{"formula": "orthorhombic scandium iron silicide ScFeSi2", "sg": "Pbam", "xc": "DFT-r2SCAN", "Sc 3d orbital occupancy per atom": 2.1, "occupied Sc 3d band center relative to the Fermi level [eV]": -2.39, "Fe 3d orbital occupancy per atom": 6.9, "occupied Fe 3d band center relative to the Fermi level [eV]": -2.48, "Si 3p orbital occupancy per atom": 2.9, "occupied Si 3p band center relative to the Fermi level [eV]": -3.80}